Simulation summary

| Crystal | Theory | Energy from the start [eV] |
|---|---|---|
| Si: silicon with 3 N added and 1 Si removed, in charge state +1, structure c8e9a5 | PBEsol | -1.31 |